DFT results

## orthorhombic GeS2 (Fdd2), interstitial S
r2SCAN+rVV10 with HSE06 band edges results
remark: further charges may be stable; From another starting structure this defect rearranged the whole cell, so a lower form exists, its energies are upper limits, and its levels may be wrong
double donor level (2+/+) above Ev: 0.84 eV
double donor level (2+/+) below Ec: 2.69 eV
donor level (+/0) above Ev: 0.84 eV
donor level (+/0) below Ec: 2.68 eV

## Ba2NH (R-3m), Na on Ba's site
r2SCAN with HSE06 band edges results
remark: further charges may be stable
transition level (2+/-) above Ev: 1.07 eV
transition level (2+/-) below Ec: 0.91 eV